Computed values

Formula	Space group	System	Functional	Magnetic moment [μB/atom]
rhombohedral FeF3	R-3c	+3% biaxial strain in the (0001) plane, other dimensions held	PBE+U	0.00
V4CN3	Pm-3m	on the lattice of Ti4CN3	PBE	0.00